r²SCAN predicts that orthorhombic LiBaPu<sub>2</sub>N<sub>4</sub> in Cmcm has a formation energy per atom of -1.20 eV atom⁻¹.
r²SCAN predicts that orthorhombic V<sub>3</sub>MoRh<sub>4</sub> in Pmma has a formation energy per atom of -0.33 eV atom⁻¹.
r²SCAN predicts that tetragonal CaBeCl<sub>4</sub> in I4<sub>1</sub>/amd has a formation energy per atom of -2.17 eV atom⁻¹.
r²SCAN predicts that tetragonal Zr<sub>2</sub>TaFe in P4mm has a formation energy per atom of 0.03 eV atom⁻¹.